Computed values

Si(100)-(2×1) with coadsorbed NH2 and H (one pair per dimer, all NH2 along one edge of the dimer row), gain peak (mostly the symmetric N-H stretch of weakly hydrogen-bonded NH2 bonded to Si) in the infrared difference spectrum (after less before, reacting groups only, field normal to the surface, 20 cm-1 line width) of the step N-H* + MoO2Cl2 → N-MoO2Cl* + HCl, 1.2 nm² cell / r²SCAN+rVV10 (remark: not checked against measurements; this method's intensities are noisy on Si and Ge, and weak ones by twofold or more; the product may have lower forms) / infrared intensity gained (per cell, as that of one line of the same height): 8.5 km/mol
α-cristobalite SiO2(101) with 4.9 single silanols per nm², gain peak (mostly the twist of NH2 bonded to Hf and N) in the infrared difference spectrum (after less before, reacting groups only, field normal to the surface, 20 cm-1 line width) of the step O-HfCl3* + N2H4 → O-HfCl2(NHNH2)* + HCl (earlier: HfCl4 binds at O-H and loses Cl as HCl), 1.6 nm² cell / r²SCAN+rVV10 (remark: not checked against measurements; the product may have lower forms) / infrared intensity gained (per cell, as that of one line of the same height): 5.9 km/mol